{"formula": "monoclinic hafnium pyroarsenate", "sg": "C2/c, #15", "xc": "r2SCAN", "electronic permittivity": 3.21, "ionic permittivity": 6.66, "refractive index": 1.79, "birefringence": 0.069, "reflectance below the gap": 0.080, "electronic polarisability [Å³ per formula unit]": 14.2}
{"formula": "tetragonal Ba2AgCuS2F2", "sg": "P-4m2, #115", "case": "electron transport", "xc": "HSE06 with spin–orbit coupling", "Seebeck coefficient at 600 K (doping 1e+18 per cm³) [μV/K]": -462, "Seebeck coefficient at 600 K (doping 1e+19 per cm³) [μV/K]": -268, "Seebeck coefficient at 600 K (doping 1e+20 per cm³) [μV/K]": -104}
{"formula": "monoclinic cobalt nickel pyrophosphate", "sg": "C2, #5", "xc": "r2SCAN+U", "rms displacement at 298 K (P, a) [Å]": 0.069, "rms displacement at 298 K (P, b) [Å]": 0.076, "rms displacement at 298 K (P, c) [Å]": 0.063, "rms displacement at 298 K (O, a) [Å]": 0.106, "rms displacement at 298 K (O, b) [Å]": 0.115, "rms displacement at 298 K (O, c) [Å]": 0.097}
{"formula": "Mg2Si2AsP3", "sg": "C2", "xc": "r2SCAN", "remark": "signs depend on the cell's orientation", "piezoelectric stress coefficient (e34) [C/m²]": -0.15, "piezoelectric stress coefficient (e36) [C/m²]": -0.03}